* Na$_6$CrCl$_8$ in I4/mmm: r2SCAN+U hole mass (in the ab plane) 13 m_e, hole mass (along c) 6.0 m_e
* Ca2GeO4 in Pnma: r²SCAN hole mass (along b) 2.3 m_e, hole mass (along c) 8.0 m_e, hole mass (along a) 30 m_e
* SrMnSi$_4$O$_{10}$ in P4/ncc: r2SCAN+U hole mass (in the ab plane) 29 m_e
* BaRh2O4 in Pmmn: r²SCAN hole mass (along b) 6.2 m_e, hole mass (along a) 6.7 m_e, hole mass (along c) 10 m_e
* NaMgNiAtO6 in P312: r2SCAN+U hole mass (in the ab plane) 6.8 m_e, hole mass (along c) 35 m_e
* Ra$_2$ThO$_4$ in Pbam: r²SCAN hole mass (along c) 3.3 m_e, hole mass (along a) 4.1 m_e, hole mass (along b) 10 m_e
* scheelite-type AgTcO$_4$: r²SCAN hole mass (in the ab plane) 2.0 m_e, hole mass (along c) 34 m_e
* K2Rh2GeO6 in C2/m: r²SCAN hole mass (along a) 10 m_e, hole mass (along b) 15 m_e
* Mn$_2$GeTe$_2$F$_2$ in P$\bar{4}$m2: r²SCAN hole mass (in the ab plane) 0.44 m_e, hole mass (along c) 0.43 m_e
* CsPbYI$_6$ in P312: r2SCAN+rVV10 hole mass (in the ab plane) 3.5 m_e, hole mass (along c) 5.2 m_e
* NaCr$_3$S$_5$ in C2/m: r²SCAN hole mass (at 9° from c) 1.8 m_e, hole mass (along b) 3.4 m_e, hole mass (at 9° from the normal to the bc plane) 8.3 m_e
* C10H10F6N2PPd in P-1: r2SCAN+rVV10 hole mass (along b) 1.7 m_e